Calculated properties

When a single Cu adatom on Ru(0001) with a quarter monolayer of N is calculated with DFT-PBEsol (remark: the added element's arrangement is assumed), the nearest-neighbour distance to Ru at the preferred adsorption site is 2.51 Å, the height above the topmost atom of the clean surface at the most stable adsorption site is 0.98 Å, the Bader charge at the most stable site is 0.18 e and the adatom local spin magnetic moment, magnitude, by Hirshfeld analysis at the energetically most favourable site is 0.00 Bohr magnetons.